* gaseous In2(mmp)2(Me)4, from the crystal with space group P21/c, 2 formula units per primitive cell: rev-vdW-DF2 lowest harmonic frequency 23 cm⁻¹
* gaseous Mo(C5H5)(allyl)(CO)2, from the crystal with space group P21/c, 8 formula units per primitive cell, hypothetical packing copied from the Cr analogue, an ordered model of a disordered crystal: rev-vdW-DF2 lowest harmonic frequency 32 cm⁻¹
* gaseous Ti(C7H7)(C5H4Me) (C7H7 has SMILES C1=CC=C[CH-]C=C1), from the crystal with space group P21/c, 4 formula units per primitive cell, hypothetical packing copied from the Zr analogue: rev-vdW-DF2 lowest harmonic frequency 5 cm⁻¹